DFT results

When a Zn atom (bonded to 4 O; to 5 O without the defect; 2.53 Å from the defect) at an O vacancy (charge 0; the missing O was bonded to 1 In, 1 Ga and 1 Zn; nearest metals Ga at 1.6 Å, In at 2.4 Å, Zn at 2.5 Å, Zn at 2.8 Å and In at 3.0 Å) in a-InGaZnO4 (cooling rate 270 K/ps) is calculated with r2SCAN (remark: not checked against measurements; a learned potential made the glass; it may ionize in a larger cell; with the core hole its sign may differ), the initial-state Zn 1s binding-energy shift (relative to its element's mean in the defect-free film) is 0.41 eV and the initial-state Zn 1s binding-energy shift (relative to the same atom without the defect) is 0.54 eV.

We ran r2SCAN on a Zn atom (neighbours O at 1.91, 1.99 and 2.06 Å; H at 1.69 Å; nearest metal Zn at 2.89 Å; 1.69 Å from the defect) at an O vacancy holding one H (charge +1; as H on metal; the missing O was bonded to 1 In and 3 Zn; nearest metals Zn at 1.7 Å, Zn at 1.9 Å, In at 2.2 Å, Zn at 2.5 Å and Ga at 3.6 Å) in amorphous indium gallium zinc oxide with an atomic ratio of In:Ga:Zn = 1:1:4 (remark: not checked against measurements; a learned potential made the glass; without the cell's charged background, about 0.2 eV higher per unit of positive charge; with the core hole its sign may differ) and found that its initial-state Zn 1s binding-energy shift (relative to its element's mean in the defect-free film) is 0.98 eV and its initial-state Zn 1s binding-energy shift (relative to the same atom without the defect) is 1.01 eV.

When a Zn atom (neighbours O at 1.90, 1.93 and 1.93 Å; H at 1.71 Å; nearest metal In at 2.95 Å; 1.71 Å from the defect) at an O vacancy holding one H (charge -1; as H on metal; the missing O was bonded to 2 In and 2 Zn; nearest metals Zn at 1.9 Å, In at 2.1 Å, In at 2.1 Å, Zn at 2.5 Å and In at 3.2 Å) in amorphous indium gallium zinc oxide with an atomic ratio of In:Ga:Zn = 5:1:6 is calculated with r2SCAN (remark: not checked against measurements; a learned potential made the glass; it may ionize in a larger cell; metals trap two of the electrons, and in HSE06 such forms are almost never as stable as charge +1; without the cell's charged background, about 0.2 eV higher per unit of positive charge; with the core hole its sign may differ), the initial-state Zn 1s binding-energy shift (relative to its element's mean in the defect-free film) is 0.87 eV and the initial-state Zn 1s binding-energy shift (relative to the same atom without the defect) is 0.87 eV.

We ran r2SCAN on a Zn atom (with a share of the trapped electrons; neighbours O at 1.92, 1.92 and 1.98 Å; nearest metal Ga at 2.51 Å; 4.36 Å from the defect) at an O vacancy holding one H (charge -1; as H on metal; the missing O was bonded to 2 In, 1 Ga and 1 Zn; nearest metals In at 2.0 Å, In at 2.2 Å, Ga at 2.2 Å, Zn at 2.3 Å and Ga at 3.5 Å) in amorphous indium gallium zinc oxide with an atomic ratio of In:Ga:Zn = 1:3:2 (remark: not checked against measurements; a learned potential made the glass; metals trap two of the electrons, and in HSE06 such forms are almost never as stable as charge +1; without the cell's charged background, about 0.2 eV higher per unit of positive charge; with the core hole its sign may differ) and found that its initial-state Zn 1s binding-energy shift (relative to its element's mean in the defect-free film) is 0.95 eV and its initial-state Zn 1s binding-energy shift (relative to the same atom without the defect) is 1.59 eV.

When a Zn atom (bonded to 4 O; 3.55 Å from the defect) at an O vacancy holding one H (charge +1; as H on metal; the missing O was bonded to 3 In; nearest metals In at 2.1 Å, In at 2.2 Å, In at 2.9 Å, In at 3.5 Å and Zn at 3.6 Å) in amorphous In-Zn oxide (In:Zn = 1:5) is calculated with r2SCAN (remark: not checked against measurements; a learned potential made the glass; without the cell's charged background, about 0.2 eV higher per unit of positive charge; with the core hole its sign may differ), the initial-state Zn 1s binding-energy shift (relative to its element's mean in the defect-free film) is -0.22 eV and the initial-state Zn 1s binding-energy shift (relative to the same atom without the defect) is -0.15 eV.

When a Zn atom (bonded to 4 O; to 5 O without the defect; 2.53 Å from the defect) at an O vacancy (charge +2; the missing O was bonded to 1 In, 1 Ga and 2 Zn; nearest metals Zn at 1.8 Å, In at 2.3 Å, Zn at 2.5 Å, Zn at 3.0 Å and Ga at 3.1 Å) in amorphous indium gallium zinc oxide with an atomic ratio of In:Ga:Zn = 1:1:2 is calculated with r2SCAN (remark: not checked against measurements; a learned potential made the glass; includes a lasting rearrangement of the glass; without the cell's charged background, about 0.2 eV higher per unit of positive charge; with the core hole its sign may differ), the initial-state Zn 1s binding-energy shift (relative to its element's mean in the defect-free film) is -0.04 eV and the initial-state Zn 1s binding-energy shift (relative to the same atom without the defect) is 0.13 eV.

We ran r2SCAN on a Zn atom (bonded to 4 O; 3.84 Å from the defect) (the higher in shift of 2 such) at an O vacancy holding one H (charge -1; as H on metal; the missing O was bonded to 2 Ga and 1 Zn; nearest metals Ga at 1.8 Å, Zn at 2.0 Å, Ga at 2.4 Å, Zn at 2.5 Å and Zn at 3.1 Å) in amorphous indium gallium zinc oxide with an atomic ratio of In:Ga:Zn = 1:3:6 (remark: not checked against measurements; a learned potential made the glass; it may ionize in a larger cell; metals trap two of the electrons, and in HSE06 such forms are almost never as stable as charge +1; without the cell's charged background, about 0.2 eV higher per unit of positive charge; with the core hole its sign may differ) and found that its initial-state Zn 1s binding-energy shift (relative to its element's mean in the defect-free film) is 0.32 eV and its initial-state Zn 1s binding-energy shift (relative to the same atom without the defect) is -0.01 eV.

We ran r2SCAN on a Zn atom (bonded to 4 O; 3.03 Å from the defect) at an O vacancy holding two H (charge +2; as one H on metal and a hydroxyl; the missing O was bonded to 1 In and 3 Zn; nearest metals Zn at 1.9 Å, Zn at 1.9 Å, In at 2.4 Å, Zn at 2.5 Å and Zn at 3.0 Å) in amorphous InZnO_x (In/Zn = 1/3) (remark: not checked against measurements; a learned potential made the glass; without the cell's charged background, about 0.2 eV higher per unit of positive charge; with the core hole its sign may differ) and found that its initial-state Zn 1s binding-energy shift (relative to its element's mean in the defect-free film) is -0.18 eV and its initial-state Zn 1s binding-energy shift (relative to the same atom without the defect) is 0.17 eV.

When a Zn atom (neighbours O at 1.91, 1.97, 2.11, 2.31 and 2.41 Å; nearest metal Ga at 2.86 Å) in amorphous In-Ga-Zn oxide (In:Ga:Zn = 1:4:1) (defect-free, quenched sample 1) is calculated with r2SCAN (remark: not checked against measurements; a learned potential made the glass), the initial-state Zn 1s binding-energy shift (relative to its element's mean in the defect-free film) is 0.63 eV.

When a Zn atom (bonded to 4 O; 2.39 Å from the defect) at interstitial H (charge -1; as a hydroxyl; nearest metals Zn at 2.4 Å, Zn at 2.6 Å, Zn at 2.7 Å, Zn at 2.7 Å and Zn at 2.9 Å) in amorphous In-Zn oxide (In:Zn = 1:1) is calculated with r2SCAN (remark: not checked against measurements; a learned potential made the glass; it may ionize in a larger cell; metals trap two of the electrons, and in HSE06 such forms are almost never as stable as charge +1; includes a lasting rearrangement of the glass; without the cell's charged background, about 0.2 eV higher per unit of positive charge; with the core hole its sign may differ), the initial-state Zn 1s binding-energy shift (relative to its element's mean in the defect-free film) is 0.16 eV and the initial-state Zn 1s binding-energy shift (relative to the same atom without the defect) is 0.35 eV.

We ran r2SCAN on a Zn atom (bonded to 4 O; 2.49 Å from the defect) at an O vacancy holding one H (charge +1; as H on metal; the missing O was bonded to 2 Ga and 1 Zn; nearest metals Zn at 1.9 Å, Ga at 2.1 Å, Ga at 2.2 Å, Ga at 3.2 Å and Zn at 3.2 Å) in amorphous GaZnO_x (Ga/Zn = 1/1) (remark: not checked against measurements; a learned potential made the glass; without the cell's charged background, about 0.2 eV higher per unit of positive charge; with the core hole its sign may differ) and found that its initial-state Zn 1s binding-energy shift (relative to its element's mean in the defect-free film) is 0.36 eV and its initial-state Zn 1s binding-energy shift (relative to the same atom without the defect) is -0.18 eV.

When a Zn atom (neighbours O at 1.90, 1.91 and 2.04 Å; H at 1.68 Å; nearest metal Zn at 2.92 Å; 1.68 Å from the defect) at an O vacancy holding one H (charge -1; as H on metal; the missing O was bonded to 3 In and 1 Zn; nearest metals Zn at 1.7 Å, In at 2.1 Å, In at 2.4 Å, In at 2.5 Å and In at 3.5 Å) in amorphous In-Ga-Zn oxide (In:Ga:Zn = 3:1:2) is calculated with r2SCAN (remark: not checked against measurements; a learned potential made the glass; it may ionize in a larger cell; metals trap two of the electrons, and in HSE06 such forms are almost never as stable as charge +1; without the cell's charged background, about 0.2 eV higher per unit of positive charge; with the core hole its sign may differ), the initial-state Zn 1s binding-energy shift (relative to its element's mean in the defect-free film) is 0.56 eV and the initial-state Zn 1s binding-energy shift (relative to the same atom without the defect) is 0.44 eV.